Computed values

With LDA, we obtain for Ag2HgSnS3Te [Cm, #8] (remark: doubtful: it includes the strain energy of another functional's geometry) an enthalpy of formation of -0.2 eV/atom. Calculations on Pt3SSe2Te3 [Cm, #8] with rev-vdW-DF2 (remark: doubtful: it includes the strain energy of another functional's geometry) yield an enthalpy of formation of -0.3 eV/atom. With HSE06, we obtain for Ni3Au2In2 [R-3m, #166] (remark: doubtful: it includes the strain energy of another functional's geometry) an enthalpy of formation of -0.1 eV/atom. With WC, we obtain for Ti2O3 [Pbcn, #60] (remark: doubtful: it includes the strain energy of another functional's geometry) an enthalpy of formation of -3.0 eV/atom. Experiment gives Ti2O3 (β, R-3c) a formation enthalpy of -3.1526 eV/atom (298 K). With GGA-PBEsol, we obtain for IrNi6Cu3Ag2 [Immm] an enthalpy of formation of 0.2 eV/atom. Calculations on In2Al3Sb5 [I-4m2, #119] with AM05 (remark: doubtful: it includes the strain energy of another functional's geometry) yield an enthalpy of formation of -0.1 eV/atom. Calculations on InGaNAs [Pmc2_1, #26] with PET-OMAD-S (machine-learned potential) yield an enthalpy of formation of -0.2 eV/atom. Calculations on Sc2Se [Pnma, #62] with PET-OMat-S (machine-learned potential) yield an enthalpy of formation of -1.0 eV/atom.